Calculated properties

When C8H18Cl3O5Pr in P-1 is calculated with r²SCAN+rVV10, the number of 2p electrons per oxygen atom in filled states is 4.5, the O 2p-band center vs. VBM (occupied states) is -3.87 eV, the number of 3p electrons per chlorine atom in filled states is 5.6 and the Cl 3p-band center vs. VBM (occupied states) is -0.85 eV. When Cs₂Pu₃RuO₁₂ in C2/m, monoclinic is calculated with HSE06, the calculated lowest direct bandgap is 1.81 eV.